DFT results

Task: estimate the r2SCAN+rVV10 result for the ligand transfer F* + BCl3 → Cl* + BFCl2, which hands Cl to a top Hf atom (originally bonded to 5 F and 3 O; already with 2 Cl in place of as many F; already 2.8 Å from its original site) on fluorinated m-HfO2(-111) with 18.3 F/nm² (simulation cell with a 1.31 nm² cross-section parallel to the surface) (remark: the starting surface has a lower form; the surface is metastable, as it has a lower form).
Answer: ZPVE correction to the adsorption energy before reaction 0.03 eV

Task: estimate the HSE06 on r2SCAN+rVV10 geometries result for h-BN-like layered hexagonal ZnO (layers held flat) (at the equilibrium lattice parameters) (remark: not checked against measurements).
Answer: energy relative to the wurtzite-type (B4) structure 131.2 meV per formula unit

Q: What does PBEsol + Kubo-Greenwood give for random substitution of nickel by platinum in NiSi (space group Pnma, No. 62) (concentration 6% on the nickel sublattice, 3.1 per 100 sites overall, frozen ions, orientationally averaged) (remark: not checked against measurements; the extrapolation to zero broadening is over 20% unsure)?
A: The residual (zero-temperature) resistivity is 6.9 μΩ cm and the concentration-normalised residual resistivity of the defects is 2.2 μΩ cm per % of sites.

Q: What does LAK on r2SCAN geometries give for a Zn atom (bonded to 4 O; 3.87 Å from the defect) at an O vacancy holding two H (charge +2; as one H on metal and a hydroxyl; the missing O was bonded to 2 In and 2 Zn; nearest metals Zn at 1.9 Å, In at 2.0 Å, In at 2.3 Å, Zn at 3.0 Å and Zn at 3.5 Å) in amorphous In-Zn oxide (In:Zn = 1:2) (remark: such values missed their lab check; a learned potential made the glass)?
A: The nuclear quadrupole coupling constant C_Q of ⁶⁷Zn is -7.0 MHz.